Simulation summary

According to HSE06 (relaxed in HSE06), fluorine substituting for oxygen in amorphous InGaZnO<sub>4</sub> with a low density of 4.75 g/cm³ (oxygen site, original nearest neighbors: Ga 1.82 Å, In 2.15 Å, In 2.16 Å) (remark: a learned potential made the glass; not checked against measurements; one site in one model) has a ΔE<sub>rxn</sub> of O vacancy filling (½F<sub>2</sub> reference, charge 0 → +1, E<sub>F</sub> = E<sub>C</sub>, negative when favored) of -4.12 eV and a ΔE<sub>rxn</sub> of O vacancy filling (½F<sub>2</sub> reference, charge +2 → +1, E<sub>F</sub> = E<sub>C</sub>, negative when favored) of -4.70 eV.